Calculations on a configurationally random alloy of ZrSi0.1Ge0.9O4 [No. 88] with HSE06 yield a calculated Eg of 5.80 eV.
With r2SCAN, we obtain for a configurationally random alloy of B0.25Ga0.75N [No. 186] a mixing energy of 187.7 meV/atom, an alloy interaction parameter of 2.002 eV per shared site, a crystallographic density Dx of 5.80 g/cm3 and an excess volume relative to Vegard's law of 1.1 %.
With r2SCAN, we obtain for the (010) surface of ScZr2Cu3Al3 [Amm2] (ending in half a plane of ScCuAl over Al) an average surface energy of 1.99 J m⁻² and an azimuthally averaged mean surface stress (tensile > 0) of 1.2 N/m.
With r2SCAN, we obtain for a configurationally random alloy of Hf0.25Ti0.75P2 [No. 62] a mixing energy of 16.8 meV/atom, an alloy interaction parameter of 0.268 eV per shared site, a crystallographic density Dx of 5.33 g/cm3 and an excess volume relative to Vegard's law of 0.4 %.